DFT results

Crystal	Symmetry	System	Method	Remark	Work function Φ [eV]	measured
TaW	-	(100) film, about 8 Å thick	DFT-PBEsol	-	4.10	-
GaAlN2 (gallium aluminum nitride)	R-3m, no. 166	(11-20)-oriented surface, 4.4 Å film	DFT-PBE	-	4.64	-
(100)-oriented D0a MoNi3 surface	-	8.5 Å film	DFT-r2SCAN	-	5.05	-
SeTeZr	P3m1, no. 156	two-dimensional structure, 2 layers	DFT (LDA)	doubtful	5.25	-
rock-salt ZrN	Fm-3m	(001) surface, 6.8 Å film	r²SCAN+rVV10	-	2.16	ZrN (Fm-3m): work function = 3.9 eV
intermetallic Zr3Al	-	(111)-oriented film, about 8 Å thick	PBE+rVV10L	-	4.13	-
WMoO6	Amm2	sheet, 1 layer	DFT (LDA)	doubtful	8.33	-
(001)-oriented orthorhombic dinickel germanide surface	-	3.6 Å film	DFT (LDA)	-	4.58	-